DFT results

Within LAK on r2SCAN geometries, an O atom (bonded to 2 Ga and 1 Zn; 3.41 Å from the defect) at an O vacancy holding one H (charge -1; as H on metal; the missing O was bonded to 1 In and 3 Zn; nearest metals In at 1.6 Å, In at 1.8 Å, Zn at 2.0 Å, Zn at 3.6 Å and In at 3.9 Å) in amorphous phase of InGaZnO4 (270 K/ps quench) (remark: such values missed their lab check; a learned potential made the glass; metals trap two of the electrons, and in HSE06 such forms are almost never as stable as charge +1; includes a lasting rearrangement of the glass) is found to have a ¹⁷O QCC (C_Q) of 5.32 MHz.